When silicon-doped zinc blende AlN, 18.8% of cation sites, with vacancy compensation on 6.25% of cation sites (fully relaxed, single Al36Si9N48 SQS) is calculated with HSE06 on r2SCAN+rVV10 geometries (remark: not checked against measurements), the relative energy with respect to the wurtzite phase is 68.9 meV per formula unit.
When NaCl-type Al0.83Sc0.17N with Gd substituting 12.5% of the cations (fully relaxed, single Al34Sc8Gd6N48 SQS) is calculated with DFT (LDA) (remark: the same calculation in r2SCAN+rVV10 missed its lab check), the relative energy with respect to the wurtzite phase is 165.4 meV per formula unit.
When sphalerite-type GaN with Mg and Hf occupying 12.5% and 12.5% of the cation sublattice, respectively (fully relaxed, single Ga36Mg6Hf6N48 SQS) is calculated with HSE06 on r2SCAN+rVV10 geometries (remark: not checked against measurements), the relative energy with respect to the wurtzite phase is 21.4 meV per formula unit.
We ran DFT-PBEsol on layered hexagonal (held flat) AlN with Mg on 2.08% of the cation sites and O on 2.08% of the anion sites (stress-free, one quasi-random Al47MgN47O cell) (remark: not checked against measurements) and found that its relative energy with respect to the wurtzite phase is 174.4 meV per formula unit.
We ran DFT (LDA) on AlN, layered hexagonal, buckling suppressed by constraint, Sc dopant on 8.33% of cation sites (fully relaxed, single Al44Sc4N48 SQS) (remark: not checked against measurements) and found that its relative energy with respect to the wurtzite phase is 132.9 meV per formula unit.
When Zn/Hf co-substituted AlN in the layered hexagonal phase, kept flat, with cation-site fractions of 16.7% and 16.7%, respectively (fully relaxed, single Al32Zn8Hf8N48 SQS) is calculated with DFT (LDA) (remark: not checked against measurements), the relative energy with respect to the wurtzite phase is 128.9 meV per formula unit.
We ran DFT-r2SCAN on rocksalt-structured Al0.75Sc0.25N with 4.17% of its cation sites taken by Ca and 4.17% by Zr (fully relaxed, single Al32Sc12Zr2Ca2N48 SQS) (remark: the same calculation in r2SCAN+rVV10 missed its lab check) and found that its relative energy with respect to the wurtzite phase is 192.4 meV per formula unit.
We ran DFT-PBEsol on GaN, layered hexagonal, buckling suppressed by constraint, B dopant on 20.8% of cation sites (fully relaxed, single Ga38B10N48 SQS) (remark: not checked against measurements) and found that its relative energy with respect to the wurtzite phase is 403.5 meV per formula unit.
We ran DFT-r2SCAN on nonpolar layered hexagonal AlN in which the layers are held flat, beryllium substitutes for 12.5% of the cations and 4.17% of the nitrogen sites are left empty to compensate (fully relaxed, single Al42Be6N46 SQS) (remark: not checked against measurements) and found that its relative energy with respect to the wurtzite phase is 213.9 meV per formula unit.
We ran DFT (LDA) on sphalerite-type GaN with Sr and Ti occupying 8.33% and 8.33% of the cation sublattice, respectively (fully relaxed, single Ga40Sr4Ti4N48 SQS) (remark: not checked against measurements) and found that its relative energy with respect to the wurtzite phase is 12.9 meV per formula unit.
When zincblende Ga0.75Sc0.25N with 50% Al cation substitution (fully relaxed, single Al24Sc12Ga12N48 SQS) is calculated with DFT-PBEsol (remark: not checked against measurements), the relative energy with respect to the wurtzite phase is 70.2 meV per formula unit.
When layered hexagonal (held flat) GaN with Hf on 18.8% of the cation sites and compensating vacancies on 6.25% of the cation sites (stress-free, one quasi-random Ga36Hf9N48 cell) is calculated with r2SCAN+rVV10 (remark: not checked against measurements), the relative energy with respect to the wurtzite phase is 231.8 meV per formula unit.
When Ga0.75Sc0.25N, layered hexagonal, buckling suppressed by constraint, In dopant on 16.7% of cation sites (fully relaxed, single Ga28Sc12In8N48 SQS) is calculated with r2SCAN+rVV10 (remark: not checked against measurements), the relative energy with respect to the wurtzite phase is 242.8 meV per formula unit.
When sphalerite-type GaN with Zn and Zr occupying 12.5% and 12.5% of the cation sublattice, respectively (fully relaxed, single Ga36Zn6Zr6N48 SQS) is calculated with DFT (LDA) (remark: not checked against measurements), the relative energy with respect to the wurtzite phase is 1.4 meV per formula unit.
When sphalerite-type GaN with Zn and Hf occupying 12.5% and 12.5% of the cation sublattice, respectively (fully relaxed, single Ga36Zn6Hf6N48 SQS) is calculated with r2SCAN+rVV10 (remark: not checked against measurements), the relative energy with respect to the wurtzite phase is 2.0 meV per formula unit.
When zinc blende AlN with Cr on 4.17% of the cation sites (stress-free, one quasi-random Al46Cr2N48 cell) is calculated with DFT-r2SCAN (remark: not checked against measurements), the relative energy with respect to the wurtzite phase is 49.6 meV per formula unit.
We ran DFT-PBEsol on GaN in the sodium chloride structure with Zn occupying 2.08% of the cation positions and O occupying 2.08% of the anion positions (fully relaxed, single Ga47ZnN47O SQS) (remark: the same calculation in r2SCAN+rVV10 missed its lab check) and found that its relative energy with respect to the wurtzite phase is 840.6 meV per formula unit.
We ran HSE06 on r2SCAN+rVV10 geometries on NaCl-type Ga0.75Sc0.25N with Y substituting 4.17% of the cations (fully relaxed, single Ga34Sc12Y2N48 SQS) (remark: the same calculation in r2SCAN+rVV10 missed its lab check) and found that its relative energy with respect to the wurtzite phase is 504.8 meV per formula unit.
We ran DFT-r2SCAN on GaN, layered hexagonal, buckling suppressed by constraint, Sc dopant on 66.7% of cation sites (fully relaxed, single Sc32Ga16N48 SQS) (remark: not checked against measurements) and found that its relative energy with respect to the wurtzite phase is 12.9 meV per formula unit.
We ran DFT-PBEsol on sphalerite-type GaN with Mg and Hf occupying 16.7% and 16.7% of the cation sublattice, respectively (fully relaxed, single Ga32Mg8Hf8N48 SQS) (remark: not checked against measurements) and found that its relative energy with respect to the wurtzite phase is 22.5 meV per formula unit.
When AlN, layered hexagonal, buckling suppressed by constraint, Y dopant on 25% of cation sites (fully relaxed, single Al36Y12N48 SQS) is calculated with DFT-PBEsol (remark: not checked against measurements), the relative energy with respect to the wurtzite phase is 188.7 meV per formula unit.
We ran DFT-r2SCAN on rocksalt-structured GaN with 4.17% of its cation sites taken by Zn and 2.08% by Ta (fully relaxed, single Ga45Zn2TaN48 SQS) (remark: the same calculation in r2SCAN+rVV10 missed its lab check) and found that its relative energy with respect to the wurtzite phase is 886.1 meV per formula unit.
We ran DFT (LDA) on zincblende ZnO with 16.7% Be cation substitution (fully relaxed, single Zn40Be8O48 SQS) (remark: not checked against measurements) and found that its relative energy with respect to the wurtzite phase is 8.7 meV per formula unit.
When Al0.83Sc0.17N, layered hexagonal, buckling suppressed by constraint, Ga dopant on 50% of cation sites (fully relaxed, single Ga24Al16Sc8N48 SQS) is calculated with r2SCAN+rVV10 (remark: not checked against measurements), the relative energy with respect to the wurtzite phase is 285.1 meV per formula unit.
We ran DFT-PBEsol on zincblende Al0.67Sc0.33N with 12.5% Lu cation substitution (fully relaxed, single Al26Sc16Lu6N48 SQS) (remark: not checked against measurements) and found that its relative energy with respect to the wurtzite phase is 140.0 meV per formula unit.
When silicon-doped zinc blende Al0.75Sc0.25N, 18.8% of cation sites, with vacancy compensation on 6.25% of cation sites (fully relaxed, single Al24Sc12Si9N48 SQS) is calculated with DFT-r2SCAN (remark: not checked against measurements), the relative energy with respect to the wurtzite phase is 63.6 meV per formula unit.
When rock salt GaN with Si on 18.8% of the cation sites and compensating vacancies on 6.25% of the cation sites (stress-free, one quasi-random Ga36Si9N48 cell) is calculated with DFT-r2SCAN (remark: the same calculation in r2SCAN+rVV10 missed its lab check), the relative energy with respect to the wurtzite phase is 786.5 meV per formula unit.
When rock salt Ga0.75Sc0.25N with Al on 8.33% of the cation sites (stress-free, one quasi-random Ga32Sc12Al4N48 cell) is calculated with DFT-r2SCAN (remark: the same calculation in r2SCAN+rVV10 missed its lab check), the relative energy with respect to the wurtzite phase is 497.3 meV per formula unit.
When zincblende AlN with 41.7% Sc cation substitution (fully relaxed, single Al28Sc20N48 SQS) is calculated with DFT-r2SCAN (remark: not checked against measurements), the relative energy with respect to the wurtzite phase is 41.7 meV per formula unit.
We ran DFT (LDA) on zinc blende GaN with Be on 16.7% of the cation sites and Sn on 16.7% of the cation sites (stress-free, one quasi-random Ga32Be8Sn8N48 cell) (remark: not checked against measurements) and found that its relative energy with respect to the wurtzite phase is -8.6 meV per formula unit.
When zincblende GaN with 41.7% Sc cation substitution (fully relaxed, single Ga28Sc20N48 SQS) is calculated with DFT-r2SCAN (remark: not checked against measurements), the relative energy with respect to the wurtzite phase is 71.9 meV per formula unit.
We ran r2SCAN+rVV10 on layered hexagonal (held flat) AlN with Zn on 16.7% of the cation sites and Si on 16.7% of the cation sites (stress-free, one quasi-random Al32Zn8Si8N48 cell) (remark: not checked against measurements) and found that its relative energy with respect to the wurtzite phase is 332.3 meV per formula unit.